Calculated properties

Crystal & Space group & System & Functional & Remark & Result \\
\hline
gas-phase reaction Lu(OiPr)3 → LuH(OiPr)2 + Me2CO & - & - & PBE0-D3(BJ) & not checked against measurements & ΔH_298K for the reaction 217.2 kJ/mol; reaction entropy change at 298 K, 1 bar 173 J/(mol K) \\
SiH₂(OH)–SnH₃ + H2O (aqueous Si–Sn cleavage, SiGeSn cluster model) & - & model with 3 extra explicit waters, reacting directly in pure water without forming an adduct & LC-ωPBE-D3(BJ)/SMD//B3LYP-D4 & this method missed its lab check; the change with temperature is unreliable & log10 of the Eyring rate constant per bond (s⁻¹) in pure water at 80 °C 0.5; log10 of the Eyring rate constant per bond (s⁻¹) in pure water at 160 °C 1.4 \\
gas-phase ligand exchange Ir(acac)(CO)2 + Zn(C2H5)2 → Ir(C2H5)(CO)2 + Zn(C2H5)(acac) & - & acac: acetylacetonate & ωB97M-V//ωB97X-D3(BJ) & not checked against measurements & 298 K reaction enthalpy 18.6 kJ/mol; ΔG of reaction at 100 °C and 1 bar 15.7 kJ/mol; ΔG of reaction at 200 °C and 1 bar 14.7 kJ/mol; ΔG of reaction at 300 °C and 1 bar 13.7 kJ/mol; ΔG of reaction at 400 °C and 1 bar 12.7 kJ/mol \\
near-interfacial H_i defect in the SiO₂-on-Si(001) structure (model #2) & - & 0.1 Å into the Si from interface 2, bonded to 2 Si at charge +1, bonded to 1 Si at charge -1 & HSE06 & one site in one model; its depth differs with its charge; this method missed its lab check & Fermi energy relative to the Si VBM at which charge states 0 and -1 are equally stable 1.04 eV; depth of the (0/-1) transition level below the Si conduction band edge 0.09 eV; (0/-1) charge transition level above the VBM of amorphous SiO₂ 4.77 eV; EC − Et (0/-1, a-SiO₂) 2.70 eV \\
the gas-phase dissociation SnMe(OMe)3⁻ → Sn(OMe)3 + CH3⁻ & - & - & ωB97M-V//ωB97X-D3(BJ) & not checked against measurements & dissociation energy (T = 0 K) 3.43 eV \\
CHOH adsorbed on Ru(0001) precovered with 5.9 CO per nm² & - & 1.02 nm² cell & rev-vdW-DF2 & an adsorbed state may be short-lived & q_Bader(ads) -0.27 e; adsorbate-induced work function change -0.13 eV; top harmonic vibrational frequency of the adsorbed species 3389 cm⁻¹ \\
W(110) (clean surface) & - & tetraisopropoxohafnium adsorbed, surface cell area 1.48 nm² & r2SCAN+rVV10 & - & closest approach of the molecule's Hf to any surface W atom 2.79 Å; closest approach of the molecule's O to any surface W atom 2.07 Å; maximum Hf-O bond elongation upon adsorption 13 %; net molecular charge in the adsorbed state (Bader partitioning) -0.53 e \\
a single Cu adatom at an A step (with a square microfacet) of Cu(111) & - & - & RPBE & the same calculation in r2SCAN+rVV10 missed its lab check on barriers & upper-terrace diffusion barrier (hopping) 0.056 eV; activation energy for adatom hopping along the foot of the step 0.292 eV; energy barrier for an adatom at the upper step edge to hop down to the lower terrace 0.487 eV; ES barrier for descent by hopping, E_saddle(step) − E_saddle(terrace) 0.411 eV; step-down diffusion barrier via atomic exchange, relative to the upper-edge site 0.403 eV; Ehrlich–Schwöbel barrier via atomic exchange (saddle-point energy at the step minus that on the terrace) 0.328 eV \\
amorphous mixed oxide of indium, gallium and zinc in the atomic proportions 3:1:1 & - & O atom (bonded to 2 In and 1 Ga; 3.68 Å from the defect) at interstitial H (charge -1; as a hydroxyl; nearest metals In at 2.5 Å, In at 2.6 Å, In at 2.7 Å, Zn at 2.8 Å and In at 2.8 Å) & r²SCAN & such values missed their lab check; a learned potential made the glass; metals trap two of the electrons, and in HSE06 such forms are almost never as stable as charge +1; includes a lasting rearrangement of the glass; the sign means little, as η is near 1 & oxygen-17 quadrupolar coupling C_Q -3.36 MHz; EFG asymmetry parameter η 0.92 \\
reduced-density amorphous InGaZnO₄ (ρ = 5.53 g cm⁻³) & - & O atom (neighbours Ga at 1.81 Å (which has 4 O), Zn at 1.99 Å (4 O), In at 2.06 Å (4 O); 1.8 Å from the defect) at an O vacancy (charge +2; the missing O was bonded to 3 In and 1 Ga; nearest metals Ga at 2.1 Å, In at 2.4 Å, In at 2.4 Å, In at 2.6 Å and In at 3.1 Å), broadening width 1 eV, energies corrected to reproduce the experimental peak in ZnO & r2SCAN with half a core hole & not checked against measurements; a learned potential made the glass & O K-edge XAS peak cross-section (1st of 2 peaks) 1.20 Mb; O K-edge absorption cross section at the 2nd of 2 peaks 0.57 Mb \\
isolated Pd atom on a suspended pristine 1H-MoTe₂ monolayer & - & transition state for permeation through the layer & r2SCAN+rVV10 & - & ΔE_def(sheet) 1.90 eV \\
*CH₃CH₂CH₂CH₂ → *CH₃CH₂CH₂CH + *H on Al₃Ti(110) (Al-terminated) & - & - & harmonic transition-state theory on r2SCAN+rVV10//rev-vdW-DF2 & the same calculation in rev-vdW-DF2 missed its lab check on barriers & log10(k1/s⁻¹), forward step, T = 200 °C 3.6; log10(k1/s⁻¹), forward step, T = 300 °C 5.2; log10(k1/s⁻¹), forward step, T = 400 °C 6.4; log10 of the backward rate constant in site⁻¹ s⁻¹ at 300 °C and unit coverages 6.5 \\
dimerized Ge(100)-(2×1) slab with one Ge–OH and one Ge–H bond per dimer (all Ge–OH on the same side of the row) & - & band of the Ge-O stretch of O bonded to Ge and Hf (mixed with the Hf-O stretch of O bonded to Ge and Hf; one mode per cell) at the reacting site after the step O-H* + HfCl4 → O-HfCl3* + HCl, 1.3 nm² surface cell & GGA-PBEsol & not checked against measurements; the product may have lower forms & per-cell infrared absorption intensity for light polarized normal to the surface 1.7 km/mol \\
amorphous SiO₂ surface bearing 4.1 OH per square nanometer & - & etch step (*O)3SiCl + HCl(g) → (*O)2SiCl2 + *OH (HCl breaking the Si-O back bond), scission of the 1.64 Å bond at the Si with starting bonds Si-O 1.61, 1.62, 1.64 Å and Si-Cl 2.04 Å, in-plane cell area 1.45 nm² & r2SCAN+rVV10 & not checked against measurements; one patch of a glass that a learned potential made; one site of one small amorphous model; the reference surface relaxed to a lower form; the surface is metastable, as it has a lower form & pre-reaction adsorption energy (negative = favorable) -0.46 eV; energy of reaction (infinitely separated reactants to product) -0.63 eV; reaction energy ΔE at the best site identified (product minus isolated reactants) -0.99 eV \\
2H-molybdenum ditelluride & - & carbon at the tellurium position & DD-RSH-CAM & a further charge may be stable & q_max (stable charge states) 0.00 e; minimum stable charge q_min -1 e \\
amorphous mixed oxide of indium, gallium and zinc in the atomic proportions 1:4:1 & - & O atom (bonded to 3 Ga at 1.82 to 2.11 Å), pristine structure from quench run 2 & r²SCAN & such values missed their lab check; a learned potential made the glass & oxygen-17 quadrupolar coupling C_Q 5.99 MHz; EFG asymmetry parameter η 0.31 \\
a-In₂O₃ & - & O atom (bonded to 3 In; 3.63 Å from the defect) at an O vacancy holding one H (charge +1; as H on metal; the missing O was bonded to 3 In; nearest metals In at 1.9 Å, In at 2.3 Å, In at 2.4 Å, In at 3.4 Å and In at 4.0 Å) & LAK on r2SCAN geometries & such values missed their lab check; a learned potential made the glass & oxygen-17 quadrupolar coupling C_Q 3.57 MHz \\
NbSi2 & P6222 & free-standing 0.48 nm diameter [2-1-10] nanowire, 6 atoms per repeat, as Nb2Si4 & RPBE on rescaled r2SCAN geometries & not checked against measurements; partly reconstructed from the ideal cut & excess energy with respect to bulk at 0 K 1.248 eV atom⁻¹; excess energy per unit nominal surface area at 0 K 1.62 J/m^2 \\
Cl substituting for Ni at the (011) twin boundary in MnP-type NiSi & - & 1.51 solute atoms per nm² & PBEsol + Landauer transport & the same calculation in r2SCAN missed its lab check on pure metals' clean boundaries; may not be converged & increase in resistance-area product over the clean boundary 0.35 fΩ m²; Sharvin-corrected specific resistance 2.13 fΩ m²; mean reflection coefficient for electrons 54.8 %; Landauer conductance divided by cross-sectional area 0.2578 ×10¹⁵ S/m² \\
the gas-phase silylation SiH2Cl2 + Si2H6 → SiH3SiH2Cl + SiH3Cl & - & - & transition-state theory with Eckart tunneling on PW6B95-D3(BJ)//ωB97X-D3(BJ) & not checked against measurements & log10(k∞/cm³ molecule⁻¹ s⁻¹) at 100 °C -44.1; log10(k∞/cm³ molecule⁻¹ s⁻¹) at 200 °C -37.8; log10(k∞/cm³ molecule⁻¹ s⁻¹) at 300 °C -33.6; log10(k∞/cm³ molecule⁻¹ s⁻¹) at 400 °C -30.7 \\
gas-phase ligand exchange Cu(Me-amd) + Si2H6 → CuH + CH3NC(CH3)N(CH3)SiH2SiH3 & - & Me-amd: N,N'-dimethylacetamidinate & PW6B95-D3(BJ)//ωB97X-D3(BJ) & not checked against measurements; the saddle lies below the separated products & ΔH‡ (298 K, singlet path, vs. separated reactants) -74.9 kJ/mol \\
Pt (platinum) & Fm-3m, cubic & (001)[100] shear loading, all other σij = 0 & r²SCAN & a lower, probably false magnetic state was set aside & relative change in shear-plane spacing at 5.2% shear strain 1.1 %; relative change in shear-plane spacing at 7% shear strain 1.8 %; relative change in shear-plane spacing at 10.5% shear strain 3.5 % \\
half-way point of a 1/3[1-100] shear on the (0001) plane of a random hcp Ru₀.₉₁₇Ta₀.₀₈₃ alloy & - & in the absence of segregation & PBEsol on r2SCAN geometries & not checked against measurements & generalized stacking fault energy (GSFE) 864 mJ/m² \\
clean C54-TiSi₂(001) & - & surface Ti atom (bonded to 8 Si, and to Cl of the adsorbate; level with the adsorbate-free surface's top heavy atom; one of 2 alike) beside intact adsorbed SiHCl3, surface coverage 0.64 nm⁻² & r2SCAN on r2SCAN+rVV10 geometries & the thin slab distorts; the surface is metastable, as it has a lower form; at best metastable, as a reacted form is lower & net Bader charge of the titanium atom in the ground state 1.25 e; q_Bader(Ti) with the core hole (hole charge included) 0.84 e \\
*CH₃CH₂CH → *CH₃CH₂C + *H over Mo(321) & - & - & r2SCAN+rVV10//rev-vdW-DF2 & the same calculation in rev-vdW-DF2 missed its lab check & forward barrier Ea,fwd, referenced to the adsorbed reactant 0.30 eV \\
adlayer of C₂H₅ on Al-terminated γ-TiAl(110) & - & supercell area of 1.37 nm² & r2SCAN+rVV10//rev-vdW-DF2 & not checked against measurements; the surface itself rearranges; may be far too high, as forms that rebuild the surface were set aside; the slab's lower magnetic state isn't used & mean energy of formation per adsorbate from CH₄(g) and H₂(g) at 8.8 per nm² 1.69 eV \\
a stack of amorphous SiO2 on amorphous InGaZnO4 & - & interface 2 & TASK & one small model of the interface; the same calculation in HSE06 missed its lab check & valence-band-edge difference, amorphous InGaZnO₄ minus amorphous SiO₂ 1.38 eV; conduction band offset (CBO) of amorphous SiO₂ relative to amorphous InGaZnO₄, positive if the SiO₂ CBM is higher 4.65 eV \\
zincblende SiGe & - & Hfᵢ migration, an ordered alloy, path: the lowest for long-range travel, charge 0 & r²SCAN & a change of spin could lower the barrier; not checked against measurements & migration energy Em at ΔV/V0 = -1.5% (hydrostatic) 1.978 eV; migration energy Em at ΔV/V0 = +1.5% (hydrostatic) 1.774 eV; lowest migration barrier over all orientations under -2% biaxial strain in the (001) plane 1.972 eV; lowest migration barrier over all orientations under +2% biaxial strain in the (001) plane 1.666 eV; minimum hopping barrier among orientations at ε = -1% under uniaxial stress σ ∥ [110] 1.865 eV; minimum hopping barrier among orientations at ε = +1% under uniaxial stress σ ∥ [110] 1.777 eV \\
hydroxylated (0001) surface of α-Al₂O₃ with a bridging OH density of 15.3 nm⁻² & - & O atom (in a molecule with no bond to the surface; bonded to H and C; accepting an H bond from O, donating an H bond to O) of intact adsorbed acetylacetone (enol), surface coverage 0.73 nm⁻² & PBEsol ΔSCF on r2SCAN+rVV10 geometries & - & O 1s XPS binding energy referred to the vacuum level of the surface before adsorption and calibrated to a single measured peak 537.98 eV; O 1s CLS relative to the substrate component 3.64 eV \\
wurtzite gallium nitride & - & boron at the gallium position adjacent to oxygen at the nitrogen position, net charge +1 e & r²SCAN & - & N Bader charge (mean of 3 atoms, 2.1 Å from defect centre) -1.82 e; Ga Bader charge (mean of 3 atoms, 2.6 Å from defect centre) 1.67 e; Ga Bader charge (one atom, 2.9 Å from the defect center) 1.62 e; Ga Bader charge (mean of 4 atoms, 3.2 Å from defect centre) 1.62 e; Ga Bader charge (mean of 2 atoms, 3.7 Å from defect centre) 1.61 e; N Bader charge (mean of 2 atoms, 3.9 Å from defect centre) -1.61 e \\
diamond cubic Si & Fd-3m & Sn on Si's site next to interstitial H, charge 0, spin 1/2, about C3v symmetry, nucleus: Sn with 4 Si at 2.55 to 2.83 Å, part of the defect and with the most spin & r2SCAN on HSE06 geometries & this charge is never the stable one; sensitive to the k-mesh; the isotropic part lacks core polarization & a_iso(¹¹⁹Sn) -1350 MHz; anisotropic ¹¹⁹Sn hyperfine coupling constant b (A∥ = a + 2b) -255 MHz \\
amorphous gallium zinc oxide with an atomic Ga:Zn ratio of 1:1 & - & O atom (bonded to 1 Ga and 3 Zn; 3.46 Å from the defect) at interstitial H (charge -1; as a hydroxyl; nearest metals Ga at 2.5 Å, Ga at 2.5 Å, Zn at 2.5 Å, Zn at 2.6 Å and Zn at 2.8 Å) & r²SCAN & not checked against measurements; a learned potential made the glass; metals trap two of the electrons, and in HSE06 such forms are almost never as stable as charge +1; without the cell's charged background, about 0.2 eV higher per unit of positive charge; with the core hole its sign may differ & initial-state oxygen 1s core-electron binding energy minus its mean value in the film without defects 0.12 eV; defect-induced initial-state shift in the O 1s binding energy of the same atom -0.19 eV \\